formula; symmetry; method; formation energy per atom [eV/atom]
ordered KBr0.2Cl0.8; R-3m; r2SCAN+rVV10; -2.23
AgMnSbCl6; P-31c; r2SCAN+U+rVV10; -1.10
Ca2Pt3Si; P63/mmc; r2SCAN meta-GGA; -1.03
LiCr2PaO8; I-4m2; r2SCAN meta-GGA; -2.50
Sc3In3TiS8; R-3m; r2SCAN meta-GGA; -1.50
La2Ir4GeSb3; P-4m2; r2SCAN meta-GGA; -0.78
URuH5; Immm; r2SCAN meta-GGA; -0.32
K2Cu2UTe4; C2/m; r2SCAN+rVV10; -0.87
NaTmS2; R-3m; r2SCAN meta-GGA; -2.16
Co2RhIr9; P4/mmm; r2SCAN meta-GGA; 0.03
C20H34N4O4S2; P-1; r2SCAN+rVV10; -0.26
AgAu4Zn3; I4/mmm; r2SCAN meta-GGA; -0.18
CaSn2O2(PO4)2; Fddd; r2SCAN meta-GGA; -2.35
LaAu2Zn; Pnma; r2SCAN meta-GGA; -0.71
Sr2NbMoO6; Fm-3m; r2SCAN+U; -3.01
Sr2CuTaS5; Cmc21; r2SCAN meta-GGA; -1.54
Na3ErBi2Se6; C2/m; r2SCAN+rVV10; -1.23
MoSb2O6; P-1; r2SCAN meta-GGA; -1.73
Ag2GaCl6; C2/c; r2SCAN+rVV10; -0.98
Fr2MnBr6; Fm-3m; r2SCAN+U+rVV10; -1.34
TiPdSn; P6_3/mmc; r2SCAN meta-GGA; -0.54
Ta2MnRu; P4/mmm; r2SCAN meta-GGA; -0.23
K4SI2; I4/mmm; r2SCAN+rVV10; -1.43
Ta2IrB2; P4/mbm; r2SCAN meta-GGA; -0.76